Calculated properties

With HSE06, we obtain for Al1 N1 V2(112̄0) surface [P6₃/mmc] (4.3 Å slab) a theoretical band gap Eg of 0.00 eV. With r²SCAN+rVV10, we obtain for the point defect Cu_Se (site 1 of 2) in ε-InSe [P6̄m2] (1 in every 16 substituted) a unit-cell parameter a of 4.012 Å, a unit cell dimension c of 16.29 Å, an average distance from the impurity site to the 3 nearest atoms of 2.683 Å and a volumetric strain based on volume per atom of -3.579 %. Calculations on Al5NAs4 [Cm] with PBEsol yield a volume of 19.6 A^3/atom. With LDA, we obtain for the neutral point defect V_S (site 1 of 3) in a sheet of Bi5 S3 Sb1 Te6 (calculated in a cell of 30 atoms) (remark: doubtful: the cells may differ in a second way, such as a distortion that only some of them made, so their differences needn't come from the stated change) an IP of 5.09 eV. With LDA, we obtain for Mn1 Pd4(001) surface [I4/m] (7.8 Å slab) (remark: not the ground state) a magnetic moment of 0.95 μ_B/atom. Calculations on a (100) film of InP (about 14 Å thick, with Sb for the outermost P) with r2SCAN yield a theoretical minimum direct band gap of 0.518 eV. With r2SCAN, we obtain for the (100) surface of La5PAs4 [Immm] (6.5 Å film) a γ_surf of 1.32 J m-2. Calculations on Al1 Co1 Rh2 [Fm3̄m] with SevenNet-l3i5 (machine-learned potential) yield a lowest optical phonon frequency at Γ (imaginary shown as negative) of 155.3 cm^-1. With HISS, we obtain for a sheet of O7 Se1 Te2 a theoretical maximum bandgap in the neighbourhood of the Fermi energy of 5.306 eV and a theoretical electronic gap between occupied and empty levels of 5.306 eV. Calculations on As1 Ga2 N1 [Pm] with r2SCAN yield a unit-cell parameter a of 6.256 Å, a lattice parameter b of 3.587 Å and a unit cell dimension c of 8.862 Å. With r2SCAN, we obtain for the point defect S_N in Ga2 Ge1 Mg1 N4 [I4̄2m] (12.5% S-doped) a unit-cell parameter a of 4.700 Å, a unit cell dimension c of 9.078 Å and a volumetric strain based on volume per atom of 8.714 %. Calculations on D019 Fe₃Ge(101̄0) surface (4.4 Å slab) with PBEsol yield a γ_surf of 1.72 J m-2. With PBEsol, we obtain for F5 Ni1 Rb2 [P4/mmm] an average DOS within approximately ±0.4 eV of the Fermi level of 0.215 states/eV per atom, a spin polarization near EF of 8.02 % and a max. atomic spin moment ms of 0.073 Bohr magnetons. With r²SCAN+rVV10, we obtain for the point defect Fe_Rh in Mg1 O4 Rh1 Zn1 [Imma] (1 in every 4 substituted) an average DOS within approximately ±0.4 eV of the Fermi level of 0.255 states/eV per atom, a spin polarization near EF of -62.97 %, a M_tot per cell of 7 Bohr magnetons and a max. atomic spin moment ms of 3.346 Bohr magnetons. Calculations on the neutral point defect V_Ga (site 2 of 2) in ordered In₀.₅Ga₀.₅As [I4̄2m] (vs. pure elements, 32 atoms/cell) with r2SCAN yield an energy of formation of 3.64 eV. Calculations on the neutral point defect Ge_Si in Ge3 La2 Rh4 Si1 [P4̄m2] (calculated in a cell of 40 atoms) with rev-vdW-DF2 yield an average DOS within approximately ±0.4 eV of the Fermi level of 0.615 states/eV per atom. With PBEsol, we obtain for the (010) surface of Cu2V2O7 [Fdd2] (15.2 Å film) (remark: not the ground state) a max. atomic spin moment ms of 0.567 Bohr magnetons. With HSE06, we obtain for a (010) film of Ag1 Nb1 Rb2 S4 (thickness ≈ 14 Å, Se substituted for the outermost S) an IP of 5.38 eV. Calculations on the neutral point defect V_P (site 3 of 4) in Al3 As2 In3 P4 [P3m1] (calculated in a cell of 36 atoms) with r2SCAN yield a mean outward relaxation of the nearest neighbours around the defect of -0.154 Å and a maximum host-atom displacement of 0.887 Å. With PBEsol, we obtain for Fe1 Ni1 Pt2 [C2/m] a volume of 13.2 A^3/atom. Calculations on the point defect As_Te (site 6 of 7) in Mo3 Se1 Te7 V1 [P3m1] (1 in every 21 substituted) with SevenNet-0 (machine-learned potential) (remark: doubtful: it includes the strain energy of another functional's geometry) yield a substitution energy E_sub of 0.26 eV. Calculations on ScAsTe [Pnma] with MACE-MPA-0 (machine-learned potential) (remark: without LO-TO splitting) yield a highest Γ-point phonon frequency of 200 cm^-1. With OFR2, we obtain for LaRh6Si3Sb [P-6m2] an average DOS within approximately ±0.4 eV of the Fermi level of 0.419 states/eV per atom. With r²SCAN+SOC, we obtain for In3 Mg1 Rh4 [I4/mmm] an average DOS within approximately ±0.4 eV of the Fermi level of 0.244 states/eV per atom.